Calculated properties

tetragonal V$_3$P [I$\bar{4}$, tetragonal] by PBEsol → lowest optical-branch frequency at the BZ center (negative for an imaginary mode) 101.0 1/cm
D022 niobium trialuminide [I4/mmm, tetragonal] by SG4 → volume per atom 15.6 Å3/atom
(11$\bar{2}$0) rhombohedral CuAgF$_6$ surface [R$\bar{3}$, rhombohedral], film 7.9 angstroms in thickness by r2SCAN → calculated energy gap 0.16 eV
monoclinic Ga$_2$Ni$_4$Y$_2$Sr [C2/m, monoclinic], neutral vacant Ni site (8-fold site), vs. pure elements, 27 atoms/cell by r2SCAN+rVV10 → formation energy E$_f$ 0.89 eV